Relaxed structures from a DFT study of Ti on Si's site at the C core of the 30° Shockley partial in SiC (F-43m)

They can include metastable forms and reference structures, such as a clean host or a free molecule. Learned potentials proposed many of the starting structures, and made any amorphous part.

The defect in the dipole's cell (C288Si287Ti, charge -1, net moment 1 μB), relaxed in r2SCAN:
576
Lattice="16.4965 -15.1155 0.7512 15.6266 15.1155 -0.6638 0 0 12.3218" pbc="T T T"
C 9.618 7.24 -0.273
Si 20.343 5.352 -0.166
C 20.325 7.23 -0.171
Si 11.41 7.858 -0.189
Si 22.094 7.872 -0.227
C 11.427 9.752 -0.168
C 16.859 2.198 -0.053
Si 13.277 2.821 -0.087
Si 18.62 2.833 -0.079
C 13.228 4.71 -0.141
C 18.576 4.716 -0.123
Si 15.007 5.338 -0.12
C 14.991 7.225 -0.131
Si 16.771 7.853 -0.127
C 16.776 9.739 -0.102
Si 13.222 10.372 -0.106
Si 18.556 10.368 -0.12
C 18.582 12.252 -0.068
Si 11.63 0.296 0.045
Si 16.938 0.312 0.031
C 13.267 12.263 -0.036
Si 15.068 12.898 -0.016
C 9.911 -0.355 0.109
Si 9.963 -2.232 0.228
Si 20.633 -2.187 0.178
C 22.519 -5.331 0.316
C 24.321 -2.76 0.333
Si 8.24 -4.766 0.37
Si 24.314 -4.682 0.386
C 8.234 -2.923 0.366
C 6.461 -5.38 0.456
Si 4.737 -2.228 0.558
Si 26.148 -2.174 0.653
C 4.801 -0.343 0.676
Si 3.085 0.307 0.743
C 31.676 -0.322 0.847
Si 29.925 0.317 0.898
C 3.217 2.205 0.915
C 26.3 -0.286 0.955
Si 5.034 2.81 0.962
C 5.095 4.712 1.047
Si 26.521 2.895 1.136
C 26.545 4.765 1.168
Si 6.904 5.322 1.182
Si 8.71 7.872 1.239
C 24.75 2.348 1.256
C 10.532 4.697 1.329
Si 22.995 5.393 1.286
C 22.984 7.259 1.295
C 8.877 2.093 1.433
Si 10.595 2.794 1.413
Si 21.273 2.848 1.401
C 15.908 4.711 1.428
C 21.237 4.73 1.365
Si 12.317 5.332 1.382
Si 17.68 5.341 1.417
C 12.308 7.225 1.365
C 17.66 7.224 1.409
Si 14.095 7.852 1.406
Si 19.435 7.853 1.381
C 14.107 9.742 1.433
C 19.431 9.731 1.404
Si 15.895 10.371 1.449
C 23.087 -0.309 1.49
C 14.189 2.195 1.476
C 19.519 2.206 1.466
Si 15.956 2.825 1.475
C 15.934 12.26 1.51
Si 17.726 12.896 1.498
C 12.524 -0.327 1.613
C 17.848 -0.317 1.583
Si 8.977 0.245 1.64
Si 14.277 0.309 1.579
Si 19.602 0.321 1.551
Si 24.726 0.53 1.592
C 14.395 -12.903 1.692
Si 16.179 -12.273 1.671
C 16.228 -10.382 1.729
Si 18.016 -9.756 1.738
Si 16.22 -4.719 1.736
C 16.175 -2.834 1.687
Si 12.604 -2.21 1.702
Si 17.943 -2.202 1.683
Si 12.69 -9.736 1.778
C 12.691 -7.857 1.795
C 18.031 -7.864 1.762
Si 14.465 -7.231 1.763
Si 19.819 -7.239 1.796
C 14.448 -5.348 1.751
C 19.811 -5.346 1.779
Si 10.886 -4.73 1.811
Si 21.597 -4.712 1.827
C 10.852 -2.854 1.773
C 21.557 -2.822 1.763
Si 23.333 -2.159 1.784
C 23.413 -7.878 1.92
Si 9.134 -7.238 1.891
C 9.121 -5.37 1.902
Si 7.349 -2.279 1.926
C 7.362 -0.476 1.892
C 25.22 -5.329 1.963
Si 5.577 -4.758 2.019
Si 27.026 -4.727 2.112
C 5.584 -2.897 2.062
C 27.064 -2.833 2.188
Si 5.779 0.281 2.235
Si 28.883 -2.217 2.263
C 2.192 -0.325 2.275
Si 0.444 0.314 2.323
C 29.025 -0.323 2.416
Si 27.294 0.323 2.504
C 5.974 2.174 2.502
C 27.374 2.224 2.645
Si 25.66 5.388 2.729
Si 7.828 2.725 2.804
Si 23.89 2.949 2.825
C 7.814 4.658 2.763
C 23.877 4.801 2.815
Si 9.608 5.313 2.838
C 9.609 7.226 2.807
C 22.164 2.225 2.941
C 13.227 4.707 2.941
Si 20.345 5.351 2.914
C 14.99 7.224 2.949
C 20.325 7.229 2.91
Si 11.404 7.852 2.891
Si 22.096 7.868 2.855
C 11.42 9.75 2.913
Si 22.224 0.333 3.041
C 11.52 2.179 2.989
C 16.862 2.198 3.026
Si 13.283 2.817 3.003
Si 18.622 2.833 3.001
C 18.577 4.716 2.957
Si 15.006 5.336 2.961
Si 16.771 7.853 2.954
C 16.777 9.74 2.979
Si 13.216 10.371 2.975
Si 18.558 10.369 2.961
C 13.257 12.263 3.047
C 18.591 12.257 3.016
C 15.195 -0.321 3.126
C 20.488 -0.309 3.118
Si 11.613 0.291 3.148
Si 16.947 0.312 3.109
Si 15.057 12.897 3.065
C 17.049 -12.905 3.201
Si 18.846 -12.278 3.212
C 13.513 -2.841 3.242
C 18.856 -2.832 3.248
Si 15.272 -2.206 3.214
C 9.863 -0.37 3.244
Si 13.525 -12.266 3.251
C 13.565 -10.377 3.301
C 18.902 -10.383 3.279
Si 20.701 -9.765 3.331
Si 15.345 -9.749 3.278
C 15.354 -7.861 3.299
Si 11.802 -7.234 3.346
Si 17.135 -7.235 3.298
C 11.787 -5.359 3.337
C 17.121 -5.347 3.285
Si 13.552 -4.723 3.291
Si 18.902 -4.719 3.302
Si 9.96 -2.235 3.326
Si 20.629 -2.193 3.263
C 10.032 -7.865 3.405
C 20.719 -7.865 3.351
Si 22.515 -7.238 3.43
C 22.52 -5.327 3.397
C 24.33 -2.75 3.41
C 6.46 -5.38 3.54
Si 8.231 -4.752 3.466
Si 24.317 -4.678 3.466
C 8.208 -2.873 3.484
Si 4.754 -2.233 3.64
Si 26.177 -2.186 3.73
C 4.868 -0.338 3.771
Si 3.112 0.306 3.83
C 31.651 -0.323 3.928
C 26.415 -0.318 4.046
Si 29.903 0.317 3.986
Si 24.772 0.528 3.955
C 3.246 2.205 3.989
Si 5.065 2.818 4.046
C 5.098 4.715 4.129
Si 26.535 2.902 4.22
C 26.55 4.769 4.248
C 24.779 2.342 4.342
Si 6.905 5.314 4.261
Si 8.707 7.87 4.319
C 8.758 2.116 4.436
C 10.52 4.687 4.411
C 21.236 4.729 4.446
Si 22.994 5.391 4.374
C 12.303 7.22 4.445
C 22.985 7.253 4.377
C 19.516 2.206 4.546
Si 10.56 2.786 4.478
Si 21.269 2.848 4.484
C 15.909 4.711 4.508
Si 12.312 5.325 4.462
Si 17.681 5.34 4.497
C 17.66 7.223 4.489
Si 14.092 7.848 4.486
Si 19.434 7.851 4.462
C 14.104 9.739 4.512
C 19.429 9.728 4.486
Si 15.892 10.368 4.528
C 23.196 -0.273 4.596
Si 19.591 0.321 4.64
C 14.2 2.194 4.559
Si 15.962 2.826 4.557
C 15.928 12.258 4.587
Si 17.715 12.897 4.574
C 12.56 -0.333 4.679
C 17.842 -0.318 4.667
Si 14.299 0.308 4.651
C 14.387 -12.902 4.773
Si 16.173 -12.271 4.751
C 16.225 -10.38 4.809
Si 18.013 -9.751 4.819
C 18.03 -7.86 4.842
Si 14.465 -7.23 4.844
C 14.448 -5.348 4.832
Si 16.22 -4.719 4.818
C 10.873 -2.873 4.844
C 16.175 -2.834 4.769
C 21.573 -2.808 4.843
Si 12.62 -2.217 4.777
Si 17.941 -2.202 4.765
Si 8.933 0.241 4.807
Si 12.692 -9.734 4.858
C 12.693 -7.856 4.876
Si 19.819 -7.235 4.878
C 19.814 -5.341 4.859
Si 10.896 -4.746 4.886
Si 21.603 -4.703 4.908
Si 23.362 -2.14 4.872
C 23.415 -7.886 4.995
Si 9.141 -7.258 4.961
C 9.137 -5.402 4.963
C 25.217 -5.331 5.044
Si 5.576 -4.767 5.104
Si 7.344 -2.307 5.103
Si 27.022 -4.729 5.197
C 5.576 -2.901 5.156
C 27.058 -2.836 5.281
C 2.173 -0.323 5.337
Si 28.874 -2.211 5.351
Si 0.432 0.315 5.39
Si 5.707 0.284 5.383
C 28.998 -0.316 5.517
Si 27.245 0.336 5.603
C 5.949 2.177 5.6
C 7.337 -0.497 5.677
C 27.371 2.23 5.731
C 7.806 4.669 5.844
Si 25.658 5.383 5.811
Si 7.796 2.749 5.878
Si 23.895 2.906 5.894
C 23.881 4.776 5.891
Si 9.604 5.316 5.92
C 9.607 7.227 5.887
Si 22.095 7.861 5.934
C 22.161 2.226 6.017
C 13.227 4.709 6.02
C 18.577 4.715 6.038
Si 15.006 5.336 6.04
Si 20.344 5.348 5.995
C 14.988 7.223 6.03
C 20.324 7.225 5.99
Si 11.403 7.85 5.972
Si 16.769 7.851 6.034
C 11.421 9.746 5.993
Si 18.55 10.364 6.041
Si 22.258 0.344 6.104
C 11.507 2.181 6.052
C 16.864 2.198 6.109
Si 13.279 2.821 6.074
Si 18.623 2.832 6.083
C 16.771 9.737 6.059
Si 13.217 10.368 6.054
C 18.566 12.248 6.093
C 13.261 12.259 6.125
Si 15.058 12.897 6.144
C 15.194 -0.321 6.213
C 20.504 -0.303 6.183
Si 11.674 0.294 6.201
Si 16.946 0.312 6.193
C 17.05 -12.903 6.275
Si 13.52 -12.266 6.334
Si 18.85 -12.274 6.286
C 13.514 -2.841 6.327
C 18.858 -2.829 6.327
Si 15.273 -2.206 6.298
Si 20.632 -2.186 6.339
C 9.979 -0.369 6.269
C 13.564 -10.376 6.383
C 18.9 -10.381 6.356
Si 20.7 -9.766 6.413
Si 15.343 -9.748 6.359
C 15.354 -7.86 6.38
C 20.719 -7.866 6.431
Si 11.801 -7.237 6.43
Si 17.134 -7.233 6.379
C 11.786 -5.36 6.423
C 17.122 -5.345 6.366
Si 13.552 -4.723 6.374
Si 18.902 -4.717 6.382
Si 9.994 -2.258 6.388
C 10.029 -7.866 6.49
Si 22.514 -7.242 6.507
C 22.518 -5.331 6.476
Si 8.26 -4.821 6.528
Si 24.313 -4.682 6.547
C 8.279 -3.002 6.523
C 24.32 -2.76 6.494
C 6.466 -5.393 6.616
Si 4.708 -2.231 6.716
Si 26.148 -2.175 6.814
C 4.728 -0.337 6.837
Si 3.037 0.316 6.911
C 31.66 -0.323 7.005
C 26.3 -0.286 7.116
Si 29.915 0.317 7.057
C 3.223 2.211 7.071
Si 5.051 2.813 7.132
C 5.093 4.713 7.214
Si 26.521 2.894 7.298
C 26.544 4.764 7.332
Si 6.9 5.319 7.343
C 7.369 -0.509 7.432
C 24.75 2.348 7.418
Si 22.996 5.388 7.448
Si 8.706 7.871 7.4
C 8.783 2.144 7.48
C 10.527 4.7 7.489
C 21.238 4.728 7.527
Si 12.316 5.332 7.543
C 12.305 7.224 7.526
C 22.986 7.253 7.456
Si 19.436 7.853 7.541
C 14.193 2.195 7.635
C 19.52 2.206 7.628
Si 10.568 2.805 7.55
Si 15.959 2.826 7.635
Si 21.274 2.847 7.563
C 15.909 4.712 7.588
Si 17.681 5.341 7.578
C 17.661 7.224 7.569
Si 14.093 7.85 7.567
C 14.104 9.74 7.594
C 19.432 9.731 7.562
Si 15.891 10.369 7.61
C 17.85 -0.317 7.747
C 23.087 -0.309 7.652
Si 9.008 0.263 7.723
Si 14.294 0.309 7.74
Si 19.603 0.321 7.713
C 15.925 12.258 7.67
Si 17.711 12.895 7.659
Si 16.171 -12.27 7.828
Si 17.945 -2.202 7.846
C 12.55 -0.327 7.771
Si 24.726 0.529 7.754
C 14.389 -12.902 7.851
C 16.224 -10.379 7.888
Si 18.011 -9.751 7.898
Si 12.689 -9.737 7.94
C 18.028 -7.86 7.922
Si 14.465 -7.231 7.926
C 14.449 -5.348 7.915
C 19.81 -5.344 7.939
Si 16.221 -4.719 7.899
C 10.871 -2.862 7.933
C 16.177 -2.834 7.851
C 21.556 -2.821 7.923
Si 12.619 -2.212 7.864
Si 23.333 -2.158 7.945
C 12.692 -7.858 7.959
Si 19.817 -7.236 7.958
Si 10.894 -4.741 7.973
Si 21.596 -4.71 7.987
Si 7.368 -2.313 8.007
C 23.412 -7.883 8.074
Si 9.141 -7.256 8.054
C 9.136 -5.398 8.062
C 25.218 -5.331 8.124
Si 5.58 -4.76 8.173
C 5.59 -2.892 8.204
Si 27.024 -4.728 8.273
C 27.063 -2.834 8.349
Si 5.789 0.258 8.304
Si 28.881 -2.217 8.425
C 2.155 -0.327 8.43
Si 0.421 0.316 8.482
C 29.023 -0.323 8.579
Si 27.293 0.323 8.667
C 5.976 2.148 8.662
C 27.373 2.224 8.808
Si 7.807 2.752 8.94
C 7.809 4.672 8.916
Si 25.661 5.388 8.895
Si 23.89 2.95 8.987
C 23.877 4.801 8.978
Si 9.607 5.32 9
C 9.608 7.23 8.967
Si 22.097 7.871 9.013
C 11.505 2.189 9.128
C 22.165 2.226 9.103
C 13.228 4.71 9.099
C 18.578 4.716 9.117
Si 15.008 5.337 9.12
Si 20.345 5.352 9.075
C 14.991 7.225 9.109
C 20.326 7.231 9.069
Si 11.404 7.854 9.053
Si 16.771 7.853 9.114
C 16.776 9.739 9.138
C 11.42 9.751 9.074
Si 13.216 10.371 9.137
Si 18.557 10.368 9.119
Si 22.225 0.333 9.203
C 16.862 2.198 9.187
Si 13.278 2.822 9.152
Si 18.622 2.833 9.162
C 13.257 12.263 9.209
C 18.588 12.253 9.167
Si 15.057 12.897 9.228
C 9.86 -0.345 9.328
C 15.194 -0.32 9.293
C 20.488 -0.309 9.281
Si 11.615 0.301 9.278
Si 16.947 0.312 9.273
C 17.036 -12.903 9.353
Si 13.523 -12.266 9.413
Si 18.83 -12.272 9.361
C 18.895 -10.379 9.436
Si 15.344 -9.749 9.44
C 17.121 -5.346 9.448
C 13.514 -2.84 9.409
C 18.856 -2.831 9.41
Si 15.273 -2.205 9.379
Si 20.63 -2.193 9.425
C 13.565 -10.377 9.464
Si 20.695 -9.763 9.493
C 15.354 -7.861 9.462
C 20.717 -7.862 9.51
Si 11.802 -7.233 9.512
Si 17.135 -7.234 9.461
C 11.787 -5.357 9.504
Si 13.553 -4.722 9.456
Si 18.902 -4.719 9.464
Si 9.957 -2.227 9.461
C 10.032 -7.864 9.575
Si 22.512 -7.235 9.585
C 22.519 -5.325 9.554
Si 8.233 -4.75 9.601
Si 24.316 -4.678 9.626
C 8.212 -2.872 9.582
C 24.329 -2.749 9.571
C 6.461 -5.376 9.695
Si 4.75 -2.235 9.785
Si 26.177 -2.186 9.892
C 4.852 -0.351 9.862
Si 3.103 0.305 9.957
C 31.649 -0.323 10.095
Si 24.772 0.528 10.118
C 3.211 2.203 10.124
C 26.416 -0.318 10.209
Si 29.902 0.317 10.151
Si 5.025 2.797 10.184
C 5.093 4.707 10.28
Si 26.535 2.902 10.383
C 26.55 4.77 10.412
Si 6.899 5.325 10.414
C 8.807 2.149 10.521
C 24.78 2.342 10.504
Si 22.994 5.396 10.536
C 22.983 7.261 10.539
Si 8.707 7.873 10.48
Si 10.575 2.814 10.635
Si 21.269 2.85 10.646
C 10.533 4.707 10.568
C 21.236 4.732 10.607
Si 12.32 5.335 10.622
C 12.309 7.228 10.606
C 17.661 7.224 10.65
Si 14.096 7.852 10.646
Si 19.436 7.854 10.622
C 19.432 9.732 10.644
C 14.19 2.196 10.714
C 19.515 2.207 10.708
Si 15.957 2.826 10.715
C 15.909 4.711 10.668
Si 17.681 5.341 10.658
C 14.109 9.742 10.673
Si 15.896 10.371 10.689
C 15.936 12.26 10.747
Si 17.728 12.896 10.734
C 12.528 -0.326 10.835
C 17.84 -0.317 10.83
C 23.197 -0.272 10.758
Si 14.28 0.309 10.811
Si 19.591 0.322 10.802
C 14.386 -12.903 10.935
Si 16.171 -12.272 10.912
C 16.174 -2.834 10.932
Si 12.605 -2.21 10.937
Si 17.941 -2.202 10.927
Si 8.951 0.267 10.869
C 16.224 -10.381 10.971
Si 18.013 -9.752 10.98
Si 12.693 -9.734 11.022
C 12.693 -7.855 11.041
C 18.03 -7.86 11.004
Si 14.466 -7.23 11.007
Si 19.82 -7.235 11.038
C 14.448 -5.347 10.996
C 19.815 -5.341 11.02
Si 10.886 -4.73 11.046
Si 16.22 -4.719 10.981
C 10.853 -2.853 11
C 21.574 -2.808 11.004
Si 23.363 -2.14 11.034
C 23.409 -7.875 11.147
Si 9.135 -7.239 11.125
C 9.123 -5.371 11.125
Si 21.603 -4.704 11.068
C 25.218 -5.329 11.205
Si 7.346 -2.267 11.182
C 7.347 -0.456 11.18
Si 5.578 -4.754 11.26
C 5.582 -2.891 11.302
Si 27.024 -4.727 11.359
C 27.059 -2.834 11.443
Si 28.876 -2.21 11.514
C 2.198 -0.324 11.492
Si 5.738 0.267 11.475
Si 0.448 0.314 11.552
C 29.001 -0.316 11.681
C 5.818 2.137 11.716
Si 27.247 0.336 11.766
C 27.374 2.229 11.893
C 7.815 4.749 11.984
Si 25.656 5.391 11.973
Ti 7.761 2.695 12.098
Si 23.895 2.909 12.055
C 23.881 4.78 12.052
Si 9.614 5.329 12.079
C 11.508 2.186 12.212
C 22.161 2.227 12.178
C 20.504 -0.303 12.344
Si 22.258 0.345 12.265
C 17.05 -12.905 12.435
Si 18.848 -12.281 12.442
C 15.179 -0.32 12.372
Si 13.524 -12.267 12.497
C 13.566 -10.377 12.545
C 18.901 -10.386 12.516
Si 15.345 -9.75 12.521
C 15.356 -7.862 12.542
Si 17.136 -7.234 12.541
C 17.123 -5.346 12.527
Si 13.547 -4.719 12.534
Si 18.903 -4.718 12.543
C 13.503 -2.836 12.487
C 18.859 -2.83 12.488
Si 15.265 -2.204 12.458
Si 20.701 -9.77 12.567
C 20.72 -7.868 12.59
Si 11.798 -7.229 12.59
C 11.779 -5.351 12.582
C 10.025 -7.853 12.651
Si 22.514 -7.241 12.667
